- Ti(TeO₃)₂ (P2₁/c, monoclinic): r2SCAN meta-GGA stiffness matrix element C46 19.0 GPa
- ZrRh₂Si₂ (I4/mmm, tetragonal): r2SCAN meta-GGA stiffness matrix element C11 325 GPa, stiffness matrix element C12 147 GPa, stiffness matrix element C13 131 GPa, stiffness matrix element C33 359 GPa, stiffness matrix element C44 89.9 GPa, stiffness matrix element C66 148 GPa
- C14H10N2NiO4S4 (P-1): r2SCAN+rVV10 stiffness matrix element C45 16.6 GPa, stiffness matrix element C46 -3.5 GPa, stiffness matrix element C56 -12.8 GPa
- MgNbPd₆ (P4/mmm, tetragonal): r2SCAN meta-GGA stiffness matrix element C11 290 GPa, stiffness matrix element C12 86.0 GPa, stiffness matrix element C13 144 GPa, stiffness matrix element C33 256 GPa, stiffness matrix element C44 112 GPa, stiffness matrix element C66 49.1 GPa